First-principles data

[SevenNet-l3i5+D3(BJ) (machine-learned potential)] CuNbF6 (copper niobium fluoride) [Fm-3m]: volume = 17.2 Å³/atom
[DFT (LDA)] Ba2Nb2O7 [C2/m], +1.5% uniaxial strain along [010]: calculated band gap = 4.16 eV